First-principles data

180° (010) wall between ferroelectric domains of Pca21 orthorhombic HfO2, same tetragonal pattern in both domains, no polar-layer offset, -1.5% strain along a and 0% along b, both perpendicular to the polarization
functional: r²SCAN+rVV10
mean bond length of Hf (inside a domain): 2.136 Å
mean bond length of Hf (at the wall): 2.151 Å
mean bond length of Hf (at the moving wall's transition state): 2.174 Å

low-density a-InGaZnO4 model with ρ = 4.75 g·cm⁻³, In atom (bonded to 5 O at 2.12 to 2.18 Å), quenched structure 3, no defects
functional: HSE06 on r²SCAN geometries
remark: such values missed their lab check, which had only other elements; a learned potential made the glass
quadrupole coupling C_Q of ¹¹⁵In: -39 MHz

pseudomorphic Ir on Pd(100)
functional: RPBE
remark: the same calculation in r2SCAN+rVV10 missed its lab check on wetting; the program warned about an electronic state; the slab's magnetism may be an artefact
energy per atom to add monolayer 1 from the unstrained bulk metal (negative if it wets): 0.97 eV
energy per atom to add monolayer 2 from the unstrained bulk metal: -0.18 eV
energy per atom to add monolayer 3 from the unstrained bulk metal: 0.04 eV
change in surface energy from the first monolayer, against the bulk metal: 1.97 J/m²
binding energy per atom of the first monolayer against free atoms (positive if bound): 5.56 eV
energy per atom to bury the first monolayer under the substrate's top layer: -0.61 eV

bare Si(100) in the p(2×2) buckled-dimer reconstruction, Cl atom (in CH3AlCl; bonded to Al) of reacted AlMe2Cl (split into CH3AlCl (on Si) and CH3 (on Si)), adsorbed at an areal density of 0.85/nm²
functional: r²SCAN on r²SCAN+rVV10 geometries
remark: other products may be lower
Bader charge of Cl (ground state): -0.83 e
Bader charge of Cl (with the core hole, counting its charge): -0.02 e
adsorbate's gain of Bader electrons with the core hole (which overstates the charge transfer): 0.31

dried amorphous SiO2 with 1.4 × 10¹⁴ free OH/cm² and strained, exposed surface Si, reaction Ru(tmm)(CO)3 → Ru(tmm)(CO)2* + CO (Ru(tmm)(CO)3 = tricarbonyl(trimethylenemethane)ruthenium) at a full inhibitor layer of aniline (bound by aniline → C6H6N* + H*; 1.4 per nm²), in-plane cell area 1.45 nm², pressure of the gas 10 Pa
functional: transition-state theory on HSE06-D3(BJ)//r²SCAN+rVV10
remark: not checked against measurements; an unconfirmed saddle; one patch of a glass that a learned potential made; the slab has a lower form; with estimated vibrations
log10 of the net rate per site in s⁻¹, ignoring competing reactions (150 °C): -15.4
log10 of the net rate per site in s⁻¹, ignoring competing reactions (250 °C): -12.6
log10 of the net rate per site in s⁻¹, ignoring competing reactions (350 °C): -10.8

monoclinic (P21/c) Hf0.5Zr0.5O2 with Lu on 6.25% of the cation sites and compensating vacancies on 1.56% of the O sites, clamped to the polar phase's (111) plane at +2% biaxial strain, in its own lowest orientation, one quasi-random Hf15Zr15Lu2O63 cell
functional: r2SCAN
remark: not checked against measurements
calculated band gap (counting any defect levels): 3.99 eV

gaseous Ga(tBu)2, name: bis(tert-butyl)gallium
functional: r²SCAN-D4//ωB97X-D3(BJ)
remark: not checked against measurements
vertical ionization energy: 6.39 eV
adiabatic ionization energy: 5.59 eV
vertical electron affinity: 0.68 eV
adiabatic electron affinity: 1.09 eV
anion vertical detachment energy: 1.35 eV

3C-silicon carbide in F-43m, Sb_Si, each chemical potential set to the energy per atom of the pure element
functional: HSE06
remark: not checked against measurements
formation energy with Fermi level in mid gap: 3.08 eV
most stable charge with Fermi level in mid gap: 1 e
formation energy with Fermi level at valence band top (charge +1): 1.96 eV

aqueous etching reaction in which HF acts with HCl to split the Si–N bond of Si(NH2)3-NHSiH3 (a model cluster for Si3N4), 3 further explicit waters, etchant at 1 mol/L, its parts already together, a second alternative to the lowest path found, associative path
functional: PBE0-D3(BJ)/SMD//B3LYP-D4
remark: this method missed its lab check; ωB97M-V's Si-N barriers are far below those from measured etch rates
Gibbs energy barrier at 25 °C (largest rise from the reactants or any minimum reached first): 64.0 kJ/mol

zinc (Zn) in P6_3/mmc, 1/3[1-100](0001) slip
functional: r2SCAN
remark: not checked against measurements
unstable stacking fault energy (relaxed only along the normal): 161 mJ/m²
fraction of the slip at the energy's maximum (relaxed only along the normal): 0.63
greatest restoring stress (relaxed only along the normal): 2.83 GPa
fault energy after the whole slip (relaxed only along the normal): 127 mJ/m²

O-covered Ir(111) (0.25 ML, fcc sites, 2×2), surface Ir atom (bonded to 9 Ir, and to Cl of the adsorbate; 1.2 Å below the adsorbate-free surface's top heavy atom; one of 3 alike) beside reacted WCl6 (split into Cl5W (on Ir and O) and Cl (on Ir)), adsorbed at an areal density of 0.98/nm²
functional: PBEsol ΔSCF on r²SCAN+rVV10 geometries
remark: its lab check passed, but had no case like this; other products may be lower
core-level Ir 4f7/2 binding energy (from the Fermi level, calibrated to one measured line): 60.62 eV
core-level Ir 4f7/2 binding-energy shift (relative to the substrate's own line): -0.19 eV

the reaction AlH2Cl* → AlHCl* + H* on Al/Ni-terminated NiAl(110)
functional: harmonic transition-state theory on optB88-vdW//rev-vdW-DF2
remark: the same calculation in rev-vdW-DF2 missed its lab check on barriers
log10 of the backward rate constant in s⁻¹ (300 °C, per site at unit coverages): 11.2
log10 of the reaction probability per collision from the gas (300 °C): 0.0

gaseous HfCl3(OAc)⁺, doublet, cation of: (acetato)trichlorohafnium
functional: ωB97X-D3(BJ)
shortest Hf-Cl distance (center to ligand): 2.274 Å
longest Hf-Cl distance (center to ligand): 2.434 Å
Hf-O distance (center to ligand): 2.088 Å
smallest Cl-Hf-Cl angle: 65 degrees
largest Cl-Hf-Cl angle: 114 degrees
smallest Cl-Hf-O angle: 97 degrees

dissociation of adsorbed Zn(C2H5)2Cl into adsorbed Zn(C2H5)2 and Cl on Ru(0001)
functional: harmonic transition-state theory on optB88-vdW//rev-vdW-DF2
remark: the same calculation in rev-vdW-DF2 missed its lab check on barriers; a reactant or product has no intact minimum; further bonds break past the saddle
log10 of the forward rate constant in s⁻¹ (200 °C): 11.4
log10 of the forward rate constant in s⁻¹ (300 °C): 11.7
log10 of the forward rate constant in s⁻¹ (400 °C): 11.8

clean (110) facet of Mo, reaction MoCl5 → MoCl4* + Cl* at a full inhibitor layer of 2,2,6,6-tetramethyl-3,5-heptanedione (enol) (bound by Hthd → C11H19O2* + ½ H2; 1.3 per nm²), in-plane cell area 1.54 nm², pressure of the gas 10 Pa
functional: transition-state theory on rev-vdW-DF2//r²SCAN+rVV10
remark: not checked against measurements; an upper limit; with estimated vibrations
log10 of the reaction probability per collision (400 °C): 0.0

gaseous Ga(O2CH)2, name: bis(formato)gallium
functional: ωB97X-D3(BJ)
Hirshfeld charge on the Ga atom: 0.49 e
Hirshfeld charge on each formato ligand: -0.24 e
Hirshfeld spin population on the Ga atom: 0.74
Hirshfeld spin population on each formato ligand: 0.13

TiAl3 in I4/mmm, Na on Al's site, the lowest of the inequivalent sites
functional: RPBE on r²SCAN geometries
remark: not checked against measurements
solution energy (against bulk Na and bulk Al): 2.56 eV

cubic dysprosium(III) oxide, S_O
functional: r2SCAN
remark: 4f moments left out
unpaired electrons (charge +6): 0.0
unpaired electrons (charge +4): 0.0
unpaired electrons (charge +2): 0.0
unpaired electrons (charge 0): 0.0
unpaired electrons (charge -1): 1
local moment on the S atom (charge -1, in its PAW sphere): 0.01 μB

OSG (SiCOH) with one methyl group per three Si atoms (modeled as Si30C10O55H30), one H2 molecule, energetically preferred site in one glass model, centered 3.01 Å from the nearest atom of the unperturbed network, closest approach H–O at 2.67 Å, guest at rest
functional: r²SCAN+rVV10
remark: the glass is a bond-switching model
Bader charge of the molecule: 0.00 e
bond length in the molecule: 0.746 Å
largest displacement of an atom of the glass: 0.05 Å
strain energy of the glass: 0.00 eV

Si2Cl6 adsorbed on the Si-terminated (112) surface of tetragonal MoSi2
functional: r²SCAN+rVV10//rev-vdW-DF2
remark: the same calculation in rev-vdW-DF2 missed its lab check
adsorption energy (negative if bound): -0.60 eV
formation energy (against HCl(g), SiH4(g) and H2(g)): -5.51 eV

unsupported (11-20) nanosheet of 10 cation layers taken from the wurtzite polymorph of ZnO (P6_3mc), with 1 adsorbed NH3 per face in a 29 Å² surface unit cell
functional: r²SCAN+rVV10
remark: not checked against measurements; sensitive to the arrangement of H
magnitude of the difference between its faces' vacuum levels: 0.00 eV
change in ionisation energy from the bare film (from the bulk band edge, mean of both faces): -1.94 eV

CH3CH(CH)CH3 adsorbed on the Al-terminated (110) surface of γ-TiAl
functional: rev-vdW-DF2
net Bader charge on the adsorbate: -1.46 e
work function change on adsorption (one adsorbate per 1.37 nm²): -0.45 eV
highest harmonic wavenumber of the adsorbate: 2996 cm-1

amorphous Al2O3 with 7.2 OH per 100 Å² of surface, inhibitor layer of dichlorodimethylsilane (bound by SiMe2Cl2 + H* → SiC2H6Cl* + HCl), surface cell area 1.11 nm²
functional: optB88-vdW//r²SCAN+rVV10
remark: r2SCAN+rVV10 missed its lab check on layers' densities and losses; one patch of a glass that a learned potential made; the slab has a lower form
reaction energy per added molecule (from 0 to 0.9 per nm²): -0.80 eV
reaction energy per added molecule (from 0.9 to 1.8 per nm²): -0.88 eV
reaction energy per added molecule (from 1.8 to 2.7 per nm²): -0.54 eV
reaction energy per added molecule (from 2.7 to 3.6 per nm²): -0.03 eV
reaction energy per added molecule (from 3.6 to 4.5 per nm²): 2.17 eV

Al3Ni2 in P-3m1, Cl_i
functional: PBEsol
remark: not checked against measurements; a host atom left its site as it relaxed
formation energy relative to that of Cl's most stable site (extreme Ni-rich limit, where a native defect costs no energy): 0.08 eV
formation energy relative to that of Cl's most stable site (extreme Al-rich limit, where a native defect costs no energy): 1.00 eV
formation energy relative to that of Cl's most stable site (chemical potentials midway between their two extremes): 0.54 eV

Si⁻ formation from gaseous Si(OSiH3) by electron attachment with loss of neutral SiH3O
functional: r²SCAN-D4//ωB97X-D3(BJ)
remark: not checked against measurements
thermochemical threshold energy at 0 K: 3.51 eV

non-crystalline Ga-Zn oxide of metal composition Ga:Zn = 1:5, Ga atom (neighbours O at 1.82, 1.84 and 1.88 Å; H at 1.64 Å; nearest metal Zn at 2.97 Å; 1.64 Å from the defect) at an O vacancy holding one H (charge +1; as H on metal; the missing O was bonded to 1 Ga and 2 Zn; nearest metals Ga at 1.9 Å, Zn at 2.0 Å, Zn at 2.6 Å, Zn at 2.8 Å and Zn at 2.9 Å)
functional: HSE06 ΔSCF on r²SCAN geometries
remark: not checked against measurements; a learned potential made the glass; includes a lasting rearrangement of the glass; without the cell's charged background, about 0.2 eV higher per unit of positive charge
core-level Ga 2p binding-energy shift (relative to its element's mean in the defect-free film): 0.26 eV

gaseous SiClBrI, name: bromochloroiodosilyl radical
functional: r²SCAN-D4//ωB97X-D3(BJ)
remark: not checked against measurements
vertical ionization energy: 8.57 eV
vertical electron affinity: 1.95 eV
adiabatic electron affinity: 2.91 eV
anion vertical detachment energy: 3.51 eV

unsupported 4-cation-layer (111) slab cleaved from ferroelectric o-ZrO2 (Pca21), polarization along c, 1 OH⁻ adsorbed on the positive surface and 1 H⁺ on the negative surface per 46 Å² cell
functional: r²SCAN+rVV10
remark: not checked against measurements
change from the bulk in the spacing between cation layers 1 and 2 (counted from the polarization's positive face): 0.3 %
change from the bulk in the spacing between cation layers 2 and 3 (counted from the polarization's positive face): -0.1 %
change from the bulk in the spacing between cation layers 3 and 4 (counted from the polarization's positive face): -0.5 %

amorphous Si3N4 with 4.3 NH2 and 4.3 NH per nm², carrying the product of N-H* + MoO2Br2 → N-MoO2Br* + HBr, reaction MoO2Br* + H2 → MoHOBr(OH)*, 1.16 nm² cell, gas at 10 Pa
functional: transition-state theory on r²SCAN+rVV10
remark: not checked against measurements; a lower path may exist; its edge-sharing tetrahedra may be unusually reactive; one patch of a glass that a learned potential made; the precursor's own reaction is doubtful; the slab has a lower form; with estimated vibrations
log10 of the prefactor of the reaction from the adsorbed state in s⁻¹ (250 °C): 9.9
log10 of the rate constant of the reaction from the adsorbed state in s⁻¹ (250 °C): -9.0

polar orthorhombic (Pca21) Hf0.5Zr0.5O2 with La on 6.25% of the cation sites, Ga on 6.25% of the cation sites and compensating vacancies on 3.12% of the O sites, stress-free, one quasi-random Hf14Zr14La2Ga2O62 cell, lowest unconstrained path found for polarization reversal in 32 formula units
functional: PBEsol
remark: not checked against measurements; the path passes a structure below both polar states
switching barrier: 11.6 meV per formula unit

amorphous SiO2 with an amorphous La2O3 overlayer, Si atom (bonded to 4 O at 1.58 to 1.68 Å; 0.1 Å into the amorphous La2O3 from the interface) in a stack
functional: HSE06
remark: one small model of the interface
intrinsic-atomic-orbital (IAO) charge of Si (ground state): 1.67 e

interstitial carbon near the interfaces of SiO2 on the polar basal faces of 4H-SiC, interface 1 of 4H-SiC(0001) (Si face) with SiO2, 0.5 Å into the 4H-SiC, 2 C + 1 Si neighbours bonded for q = +2, 1 C + 3 Si for q = -2
functional: TASK
remark: one site in one model; the same calculation in HSE06 missed its lab check
effective correlation energy U (charge +1): 0.17 eV